Simulation summary

formula  symmetry  theory  lowest zone-centre optic mode frequency (negative when imaginary) [cm-1]
hexagonal Y₂Ni₂Te  P6̄m2  hybrid DFT (HSE06)  32.01